InGaZnO₄ (amorphous, quench rate = 270 K/ps), Zn atom (neighbours O at 1.95, 2.07, 2.09 and 2.11 Å; nearest metal Zn at 2.75 Å; 2.35 Å from the defect) at an O vacancy (charge +1; the missing O was bonded to 2 In, 1 Ga and 1 Zn; nearest metals In at 1.9 Å, Zn at 2.3 Å, In at 2.8 Å, Ga at 3.3 Å and Ga at 3.4 Å) by HSE06 on r²SCAN geometries (remark: a learned potential made the glass; it may ionize in a larger cell; this form is never the stable one in HSE06) → local s spin magnetization inside the PAW sphere 0.010 electrons, l = 1 projected spin population in the atom's PAW augmentation sphere 0.009 electrons, d spin density integrated over the atom's PAW sphere 0.005 electrons
hafnon (hafnium silicate), hydrogen interstitial (Hᵢ) by DD-RSH-CAM (remark: a lower state may be missing; this method missed its lab check) → charge-state transition level (+1/-1) referenced to the VBM 5.92 eV, charge-state transition level (+1/-1) under the CBM 2.94 eV
polar o-phase of ZrO₂ (Pca2₁), clamped to the polar phase's (111) plane at -3% biaxial strain, in its own lowest orientation by PBEsol (remark: not checked against measurements) → shortest pseudocubic lattice parameter 5.007 Å, middle pseudocubic lattice parameter 5.019 Å, length of the longest pseudocubic cell edge 5.187 Å
near-interface Ge dangling bond with three Ge back-bonds at GeO₂/Ge(001) in model 2, 0.0 Å into the Ge from interface 2 by HSE06 (remark: one site in one model; this method missed its lab check) → 73Ge isotropic hyperfine interaction at the main spin-bearing atom, charge state 0 -193.1 MHz
titanium carbide (space group Fm-3m, no. 225), random distribution of titanium vacancies, 12.0 per 100 lattice sites, or 24% of the Ti sites by PBEsol (remark: many defects may have changed form on relaxing; some light atoms bonded to each other; not fully relaxed) → volumetric mass density 4.02 g/cm³, ΔV/V0 vs. the defect-free crystal with equal site count (uncertainty ≥ 0.5 percentage points) 0.7 %
one chlorine atom replacing aluminum in the outermost plane of the aluminum-terminated (110) face of gamma-TiAl, indices of the four-atom cell, Cl relaxes off the site by BEEF-vdW on rescaled rev-vdW-DF2 geometries (remark: the same calculation in rev-vdW-DF2 missed its lab check on pure metals) → reaction energy for substituting Cl for Al, consuming HCl(g) and yielding ½ H₂(g) and Al(s) -0.31 eV, seg. energy (ref. like site at depth 5.5 Å, negative favors this site) -2.93 eV
a-InGaZnO (In:Ga:Zn = 1:1:4), O atom (bonded to 2 In and 2 Zn; 3.51 Å from the defect) at an O vacancy (charge +2; the missing O was bonded to 2 In, 1 Ga and 1 Zn; nearest metals In at 1.9 Å, Zn at 2.0 Å, Ga at 2.4 Å, In at 2.6 Å and Zn at 3.2 Å) by r²SCAN (remark: not checked against measurements; a learned potential made the glass; without the cell's charged background, about 0.2 eV higher per unit of positive charge; with the core hole its sign may differ) → O 1s XPS binding energy shift (initial-state approximation) referenced to the mean of all O sites in the defect-free film 0.36 eV, initial-state contribution to the O 1s binding energy shift, referenced to the same atom with no defect present -0.27 eV
substrate-free HfO₂ film 8 cation layers thick, cut parallel to the (100) plane of the tetragonal P42/nmc crystal, indexed on a 3.6 × 3.6 × 5.2 Å cell, with 1 × (O replaced by 2 F) on each face per 37 Å² cell by r²SCAN+rVV10 (remark: not checked against measurements; it may have no barrier to the lower form; only metastable) → interlayer relaxation between cation layers 1 and 2 relative to the bulk (numbered from the surface with the higher vacuum level) -9.0 %, interlayer relaxation between cation layers 2 and 3 relative to the bulk (numbered from the surface with the higher vacuum level) 4.5 %, interlayer relaxation between cation layers 3 and 4 relative to the bulk (numbered from the surface with the higher vacuum level) -2.0 %, interlayer relaxation between cation layers 4 and 5 relative to the bulk (numbered from the surface with the higher vacuum level) 4.4 %, interlayer relaxation between cation layers 5 and 6 relative to the bulk (numbered from the surface with the higher vacuum level) -7.3 %, interlayer relaxation between cation layers 6 and 7 relative to the bulk (numbered from the surface with the higher vacuum level) 17.1 %
β-Si3N4(0001) with 6.0 NH2 and 6.0 NH per nm², then modified (added HCl: 2.7 per nm²), recoil ejection of NH4 from the surface, kick along the outward normal to the group NH4 as a whole, which has no covalent bonds to the surface and whose N lies 1.01 Å below the highest atom, 1.50 nm² cell at 0 K, one trajectory after a recoil of 5.961 eV by r²SCAN molecular dynamics → kinetic energy of the NH₄ centre-of-mass motion normal to the surface after 6.75 fs 5.72 eV, kinetic energy of the NH₄ centre-of-mass motion normal to the surface after 13.7 fs 5.15 eV, kinetic energy of the NH₄ centre-of-mass motion normal to the surface after 20.83 fs 4.55 eV, kinetic energy of the NH₄ centre-of-mass motion normal to the surface after 28.29 fs 4.01 eV, kinetic energy of the NH₄ centre-of-mass motion normal to the surface after 35.23 fs 3.60 eV
SiH₂F/Mo(321) by rev-vdW-DF2 → nearest surface Mo distance from adsorbate Si 2.52 Å, nearest surface Mo distance from adsorbate H 1.86 Å, d_F–Si of the adsorbed species 1.64 Å, d_Si–H of the adsorbed species 1.69 Å
amorphous oxide of In and Zn in the atomic ratio 1:2, In atom (bonded to 6 O at 2.11 to 2.36 Å), defect-free, quenched sample 1 by r²SCAN with semicore states (remark: such values missed their lab check, which had only other elements; a learned potential made the glass) → ¹¹⁵In quadrupolar coupling constant C_Q 288 MHz
SiGe (F-43m) at a substitutional Bi doping level of 3.7×10²⁰ cm⁻³ (Ge-site dopant fraction x = 1.56%), ordered alloy, periodic array of neutral dopants, at the undoped r2SCAN lattice, no spin-orbit coupling by TASK on r²SCAN geometries (remark: not checked against measurements) → height of the L valley above the bottom of the conduction band in the pure host 0.541 eV, dopant-induced change in the L-valley offset from the conduction band edge 0.026 eV
amorphous SiO2 with 4.1 OH per nm², MoOCl4 adsorbed on a full inhibitor layer of acetic acid (bound by AcOH + OH* → C2H3O2* + H2O; 3.4 per nm²), less one molecule per cell,, 1.45 nm² cell by transition-state theory on rev-vdW-DF2//r²SCAN+rVV10 (remark: not checked against measurements; one patch of a glass that a learned potential made; the slab has a lower form; with estimated vibrations) → Arrhenius activation energy for molecular desorption (400 °C) 0.80 eV, log10 of the rate coefficient for molecular desorption in s⁻¹ at 250 °C 9.7, log10 of the rate coefficient for molecular desorption in s⁻¹ at 400 °C 11.5, log10 of the rate coefficient for molecular desorption in s⁻¹ at 550 °C 12.5
Hf₀.₅Zr₀.₅O₂:Al (Pca2₁, 6.25% cation-site substitution, 1.56% of O sites vacant for charge balance), (111) film at 0% biaxial strain, one quasi-random Hf15Zr15Al2O63 cell by LDA (remark: not checked against measurements) → average low-frequency dielectric constant at constant strain 25.1, static dielectric constant normal to the film at fixed strain 26.7, ε∞ (mean) 5.22, low-frequency dielectric constant along [100], the long axis, at constant strain 20.5, strain-clamped static dielectric constant εbb 25.5, static k value along the polar c axis at fixed strain 29.3
BiI3-type vanadium(III) bromide by rev-vdW-DF2 (remark: open d shells are described poorly without a U; only collinear orders in a small cell were searched) → total magnetization per formula unit 2 μ_B, largest atomic magnetic moment 1.95 μ_B
hydrogenated a-Si containing 10 atomic percent hydrogen (represented by H₁₂Si₁₀₈), reaction Si-Si + H2 → Si-H + H-Si of one molecule with one Si-Si bond, at one 2.36 Å bond picked as typical, with the attacked Si bonded to 4 Si, and the leaving Si to 4 Si at angles of 88°, 102° and 111° to the bond, with the molecule beside it, before it reacts by r²SCAN+rVV10 (remark: a learned potential made the glass) → internuclear distance r(Si–Si), attacked atom to leaving atom 2.37 Å, r(Si_attacked–H_mol) for the molecule's attacking atom 3.24 Å, distance d(H–H) between the molecule's attacking atom and the atom being transferred 0.76 Å, interatomic distance between the departing Si and the migrating H 3.39 Å
(2×1)-reconstructed Si(100) surface with each dimer atom capped by one F, N atom (in N2, which has no bond to the surface; bonded to N; one of 2 alike) of reacted N2O (split into N2 (with no bond to the surface) and O (on Si)), coverage 0.85 per nm² by HSE06 ΔSCF on r²SCAN+rVV10 geometries (remark: other products may be lower; less sure, as electrons probably drifted into a level that the hole pulls down) → N 1s XPS binding energy referred to the vacuum level of the surface before adsorption and calibrated to a single measured peak 408.32 eV
wurtzite-structure AlN containing 8.33 at.% calcium and 8.33 at.% titanium relative to total cations, (0001) film at +1% biaxial strain, one quasi-random Al40Ca4Ti4N48 cell by r²SCAN+rVV10 → mean Bader charge on Al atoms 2.49 e, mean Bader charge on Ca atoms 1.43 e, mean Bader charge on Ti atoms 2.05 e, mean Bader charge on N atoms -2.37 e
the reaction ScCp2Cl* + H* → ScCpCl* + CpH* on Sc/Si-terminated ScSi(010) (axes c < a < b) by harmonic transition-state theory on optB88-vdW//rev-vdW-DF2 (remark: the same calculation in rev-vdW-DF2 missed its lab check on barriers; the saddle is only one stage's, and another may be higher; DFT didn't follow the whole path) → lg(kf/s⁻¹) at 200 °C, site-normalised, unit coverages -1.2, lg(kf/s⁻¹) at 300 °C, site-normalised, unit coverages 1.3, lg(kf/s⁻¹) at 400 °C, site-normalised, unit coverages 3.1
amorphous TiO₂ with 4.1 OH/nm², reaction Ru(tmm)(CO)3 → Ru(tmm)(CO)2* + CO (Ru(tmm)(CO)3 = tricarbonyl(trimethylenemethane)ruthenium) at a full inhibitor layer of acetylacetone (enol) (bound by Hacac + OH* → C5H7O2* + H2O; 2.0 per nm²), 1.46 nm² cell by rev-vdW-DF2//r²SCAN+rVV10 (remark: not checked against measurements; one patch of a glass that a learned potential made) → ΔEr for forming the adsorbed products from the non-interacting reactants 0.66 eV, net reaction energy with reactants and products at infinite separation 0.85 eV
the gas-phase reaction (CH3)2NNH2 → N(CH3)2 + NH2 by a collision-limit estimate on r²SCAN-D4//PBE0-D3(BJ) with Lindemann falloff (remark: not checked against measurements) → log10(k_max / s⁻¹) at 300 °C in 100 Pa N₂, with k_max an upper bound on the rate constant -2.6
fcc Rh(111) / Si-terminated fluorite CoSi2(111) junction, listed from the bottom up, matched at 13:7 surface cells, strained by up to 1.3%, each crystal's close-packed rows turned from the last one's by 5° by r²SCAN + Landauer transport (remark: this method missed its lab check on sharp joins of pure metals; an idealized interface; it has moments that may be an artifact) → specific resistance 1.84 fΩ m², average probability that an electron coming from the lower Rh is reflected 82.9 %, ⟨R⟩ from the top CoSi₂ side 54.9 %, Landauer conductance divided by cross-sectional area 0.3735 ×10¹⁵ S/m²
TiN(001)/a-Al₂O₃/TiN(001) MIM structure with 5.2 added oxygen atoms per nm², La on Al's site (3.6 Å into the amorphous Al2O3 from the electrode's outer plane; nearest its centre are La at 0.0 Å, O at 2.3 Å and O at 2.4 Å) in a stack by PBEsol on r²SCAN geometries (remark: atoms' shifts narrowly missed their lab check; one small model of the interface; the stack has a lower, rebuilt form; includes a wider rearrangement of the stack; atoms move off their sites) → initial-state contribution to the defect-induced O 1s binding-energy shift ΔEB of an individual atom 2.7 Å from the defect center (algebraically higher of 2 distinct shifts at that distance) 1.06 eV, mean initial-state Al 2p core-electron binding energy shift (ΔCEBE) induced by the defect on 2 atoms lying 3.3 Å from its centre, the lower in value of 2 classes at that radius 0.17 eV, initial-state contribution to the defect-induced Al 2p binding-energy shift ΔEB of an individual atom 3.3 Å from the defect center (algebraically higher of 2 distinct shifts at that distance) 0.57 eV, defect-induced O 1s BE shift in the initial-state approximation (one atom, 3.3 Å from the defect center) 0.36 eV, initial-state Al 2p BE shift due to the defect for the atom with the lower of 2 distinct values 3.4 Å from its center 0.00 eV, initial-state contribution to the defect-induced Al 2p binding-energy shift ΔEB of an individual atom 3.4 Å from the defect center (algebraically higher of 2 distinct shifts at that distance) 0.25 eV
wurtzite-structure AlN containing 8.33 at.% calcium and 8.33 at.% hafnium relative to total cations, (0001) film at -2% biaxial strain, one quasi-random Al40Ca4Hf4N48 cell by LDA (remark: not checked against measurements) → cell length a 3.122 Å, c-axis length 5.085 Å